DFT results

compound; space group; functional; formation energy from the elements [eV/atom]
rhombohedral PbCdTe₂; R3̄m, rhombohedral; MACE-MPA-0 (machine-learned potential); -0.37